orthorhombic Li4SnS4: calculated and measured properties

Band gap
- calculated, GW (G0W0 from r2SCAN): 4.28 eV
- calculated, HSE: 3.48 eV
- calculated, r²SCAN: 2.87 eV
- measured: 3.54 eV (orthorhombic)

Density
- calculated, r²SCAN: 2.56 g/cm³
- measured: 2.552 g/cm³ (orthorhombic, X-ray density)
- measured: 2.6 g/cm³ (orthorhombic, 100 K, X-ray density)